The vacancy–vacancy complex (Va_O–Va_O) in sapphire (aluminum oxide) (charge -1, spin 1/2, about Ci symmetry, nucleus: Al with 3 O at 1.88 to 2.06 Å, with the most spin, mean of 2 alike) was studied in HSE06 (remark: the isotropic part lacks core polarization), where its principal ²⁷Al hyperfine value (smallest in size) equals 214 MHz, its principal ²⁷Al hyperfine value (middle in size) equals 217 MHz and its principal ²⁷Al hyperfine value (largest in size) equals 291 MHz.

Within HSE06, Al-site Mg (Mg_Al) in wurtzite aluminum nitride (charge 0, spin 1/2, about C3v symmetry, nucleus: Al with 4 N at 1.87 to 1.91 Å, 1.91 Å from the atom with the most spin, mean of 3 alike) (remark: the isotropic part lacks core polarization) is found to have a principal ²⁷Al hyperfine value (smallest in size) of -23.7 MHz, a principal ²⁷Al hyperfine value (middle in size) of -26.4 MHz and a principal ²⁷Al hyperfine value (largest in size) of -27.4 MHz.